formula  symmetry  case  method  remark  result
YbMg2Bi2  P-3m1, No. 164  -  r2SCAN + spin-orbit coupling  The undoped crystal's own electrons and holes change the coefficient by 10 μV/K or more up to 10²¹ per cm³ at 300 K, up to 10²¹ at 600 K and up to 10²¹ at 900 K, and the second set's often at heavier doping and lower temperature too. Those values, of which some even have their sign reversed, hang on the overlap, and on giving electrons and holes the same relaxation time. r2SCAN can close a real gap; The holes are so heavy that they may hop rather than move in bands, which the calculation assumes  thermopower of the undoped material at 300 K assuming DOS-proportional scattering -70 μV K⁻¹; thermopower of the undoped material at 600 K assuming DOS-proportional scattering -54 μV K⁻¹; thermopower of the undoped material at 900 K assuming DOS-proportional scattering -54 μV K⁻¹
Sr2TiIrO6  C2/m, No. 12  for T = 600 K  r²SCAN  -  median free path ℓ of the phonons that carry heat 2.2 nm; median group velocity v_g of the heat carriers 3.1 km/s; median τ_ph (heat carriers) 0.92 ps
SrAl2As2O7  R32  -  r²SCAN  signs depend on the cell's orientation  r11 (electronic contribution) -0.69 pm/V; r41 (electronic contribution) 0.00 pm/V
K2ReH9  P-62m  electrons  HSE06 + spin-orbit coupling  -  Seebeck coefficient at 600 K and a carrier concentration of 1e+18 cm⁻³ -804 μV K⁻¹; Seebeck coefficient at 600 K and a carrier concentration of 1e+19 cm⁻³ -606 μV K⁻¹; Seebeck coefficient at 600 K and a carrier concentration of 1e+20 cm⁻³ -407 μV K⁻¹; Seebeck coefficient at 600 K and a carrier concentration of 1e+21 cm⁻³ -205 μV K⁻¹